Calculated properties

Gd on AlSb(001); r²SCAN; interfacial energy σ: -1.98 J/m2
ScNiGa2 on InP(001); r²SCAN; interfacial energy σ: 0.11 J/m2
Ru<sub>2</sub>B<sub>3</sub> in contact with ZnTe(001); r²SCAN; interfacial energy σ: 1.34 J/m2
VNi<sub>2</sub> in contact with O-terminated diamond(110); r²SCAN; interfacial energy σ: -3.71 J/m2
Pd<sub>5</sub>In<sub>3</sub> in contact with Ge(111); r²SCAN; interfacial energy σ: 0.69 J/m2
ErSi in contact with β-Ga<sub>2</sub>O<sub>3</sub>(100); r²SCAN; interfacial energy σ: -4.09 J/m2
LaGa2 on AlGaN2(000-1); r²SCAN; interfacial energy σ: 0.83 J/m2
Sr<sub>5</sub>Si<sub>3</sub> in contact with Si(110), with N segregated at the interface; r²SCAN; interfacial energy σ: 0.00 J/m2